With r2SCAN meta-GGA, we obtain for Nb3ZnC2 (No. 194) an unscreened Drude plasma energy of 3.18 eV, a lowest bare plasma energy over all polarisations of 2.57 eV, a lowest plasmon energy of 18.05 eV, a solar absorptance of an opaque sample of 42 %, a T_vis of a 10 nm film of 19 % and a spectral width of the indefinite-permittivity range of 0.00 eV.

Calculations on Sc4RuPd3 (P4/mmm) with r2SCAN meta-GGA yield an unscreened Drude plasma energy of 5.43 eV, a lowest bare plasma energy over all polarisations of 5.00 eV, a lowest plasmon energy of 10.98 eV, a plasmonic quality factor −ε1/ε2 at 633 nm of 0.41, a solar absorptance of an opaque sample of 40 % and a T_vis of a 10 nm film of 44 %.